When a surface Ga atom (bonded to 3 O, and to O of the adsorbate; 0.1 Å below the adsorbate-free surface's top heavy atom) beside intact adsorbed EtOH on bare β-Ga2O3(010) (coverage 0.73 per nm²) is calculated with r2SCAN+rVV10 (remark: the surface is metastable, as it has a lower form), the shortest bond length Ga-O is 1.77 Å, the longest bond length Ga-O is 1.86 Å and the bond length Ga-O (to the adsorbate) is 1.94 Å.